DFT results

GeSi$_7$C$_2$ (Imm2), at 1.5 gigapascals / HSE12s / electronic density of states near the Fermi level (within about 0.2 eV) 0.045 states/eV per atom
ZrTaNbSb (I4/mmm) / SOGGA / electronic density of states near the Fermi level (within about 0.2 eV) 0.672 states/eV per atom
YRuPt (Imma) / HLE17 / electronic density of states near the Fermi level (within about 0.2 eV) 0.739 states/eV per atom
FeIn (P6/mmm), two-up, one-down spin sequence / WC / electronic density of states near the Fermi level (within about 0.2 eV) 1.563 states/eV per atom / electron spin polarization in an energy window around E$_F$ -0.60 % / maximum local spin moment 1.942 μB / energy referenced to the calculation started from parallel spins 261.1 meV per Fe atom